We ran rSCAN on LaLuAl2O6 (space group No. 146) and found that its electron band mass is 4.90 m_0.
We ran PBEsol on a (10-10) slab of delta′-niobium(III) nitride (7.7 Å thick) and found that its WF is 3.67 eV. As measured, NbN (phase not stated) has a work function of 3.92 eV.